Computed values

Q: What does r2SCAN give for SnInCu2 [Pmm2, #25]?
A: The unscreened plasma energy of free electrons is 6.12 eV, the least unscreened plasma energy over polarisations is 5.81 eV, the lowest plasmon is 12.44 eV, the plasmonic quality −ε1/ε2 at 633 nm is 0.94, the sunlight absorbed by an opaque piece is 22 % and the daylight through a 10 nm film is 19 %.

Q: What does r²SCAN+rVV10 give for 1T-VSe2?
A: The unscreened plasma energy of free electrons is 1.60 eV, the least unscreened plasma energy over polarisations is 0.43 eV, the lowest plasmon is 6.99 eV, the sunlight absorbed by an opaque piece is 57 %, the daylight through a 10 nm film is 38 % and the width of hyperbolic range is 0.00 eV.

Q: What does r2SCAN give for Ag2Mg [Cmcm, #63]?
A: The unscreened plasma energy of free electrons is 8.09 eV, the least unscreened plasma energy over polarisations is 7.88 eV, the lowest plasmon is 7.40 eV, the plasmonic quality −ε1/ε2 at 633 nm is 4.1, the sunlight absorbed by an opaque piece is 13 % and the daylight through a 10 nm film is 45 %.

Task: estimate the r2SCAN result for AgTi3C [Cmcm, #63].
Answer: unscreened plasma energy of free electrons 2.88 eV, least unscreened plasma energy over polarisations 2.08 eV, lowest plasmon 13.80 eV, plasmonic quality −ε1/ε2 at 633 nm 0.06, sunlight absorbed by an opaque piece 46 % and daylight through a 10 nm film 31 %

Task: estimate the r2SCAN result for La2ReOs2B5 [C2].
Answer: unscreened plasma energy of free electrons 2.19 eV, least unscreened plasma energy over polarisations 1.63 eV, lowest plasmon 15.67 eV, sunlight absorbed by an opaque piece 52 %, daylight through a 10 nm film 25 % and width of hyperbolic range 0.00 eV

Q: What does r2SCAN give for GaZn2Y2 [C2/m, #12]?
A: The unscreened plasma energy of free electrons is 2.76 eV, the least unscreened plasma energy over polarisations is 2.39 eV, the lowest plasmon is 13.35 eV, the plasmonic quality −ε1/ε2 at 633 nm is 0.29, the sunlight absorbed by an opaque piece is 43 % and the daylight through a 10 nm film is 35 %.

Q: What does r2SCAN give for Rh4Mg3Si [I4/mmm, #139]?
A: The unscreened plasma energy of free electrons is 5.86 eV, the least unscreened plasma energy over polarisations is 5.62 eV, the lowest plasmon is 18.06 eV, the plasmonic quality −ε1/ε2 at 633 nm is 0.17, the sunlight absorbed by an opaque piece is 40 % and the daylight through a 10 nm film is 27 %.

Task: estimate the r2SCAN result for Zn2MgLa [Fm-3m, #225].
Answer: unscreened plasma energy of free electrons 5.06 eV, lowest plasmon 12.37 eV, interband onset 0.44 eV, plasmonic quality −ε1/ε2 at 633 nm 0.54, sunlight absorbed by an opaque piece 39 % and daylight through a 10 nm film 26 %